First-principles data

According to r2SCAN+rVV10, a neutral Ga vacancy defect (Vac<sub>Ga</sub>) in orthorhombic TlIn<sub>2</sub>GaTe<sub>4</sub> [I222, No. 23] (Ga-rich conditions) has an energy of formation of 1.93 eV.